Calculated properties

monoclinic Cd2Ga8Sb8TeS in Pm was studied in SG4, where its formation energy equals -0.1 eV per atom.

Within PBEsol, hexagonal TiRhAs in P-62m is found to have a formation energy of -0.9 eV per atom.

A sheet of SiAsS in P-1 (1 layer) was studied in revTPSS (remark: doubtful: it includes the strain energy of another functional's geometry), where its formation energy equals -0.3 eV per atom.

Within PBEsol, Li2TaO3 in C2/m is found to have a formation energy of -2.4 eV per atom.